Formula & Space group & Method & Result \\
\hline
rhombohedral Al$_{5}$Mo & R32, rhombohedral & MACE-MPA-0 (machine-learned potential) & shear modulus (Hill average) 76.74 GPa; Young's modulus (Hill average) 195.0 GPa; elastic constant C11 231.9 GPa; elastic constant C12 88.21 GPa; elastic constant C13 87.75 GPa; elastic constant C33 290.8 GPa \\
tetragonal Al$_{2}$PtRh$_{2}$IrMn$_{2}$ & I$\bar{4}$, tetragonal & SevenNet-l3i5 (machine-learned potential) & shear modulus (Hill average) 47.09 GPa; Young's modulus (Hill average) 130.6 GPa; highest zone-centre vibration of the computed cell 318.3 cm⁻¹; energy relative to the P-4m2 order with 100% unlike pairs 12.65 meV/atom; Poisson's ratio (Hill average) 0.386 \\
trigonal Zn$_{3}$Hg$_{3}$S$_{2}$Se$_{4}$ & P3m1, trigonal & DFT-PBEsol & shear modulus (Hill average) 19.43 GPa; Young's modulus (Hill average) 52.58 GPa; elastic constant C11 83.19 GPa; elastic constant C12 46.94 GPa; elastic constant C13 41.78 GPa; elastic constant C33 111.1 GPa \\
RuAu5 & C2/m & PET-OMat-S (machine-learned potential) & shear modulus (Hill average) 27.76 GPa; Young's modulus (Hill average) 78.25 GPa; Poisson's ratio (Hill average) 0.409; longitudinal speed of sound in a polycrystal 3.226 km/s; transverse speed of sound in a polycrystal 1.263 km/s; elastic Debye temperature 164.9 K \\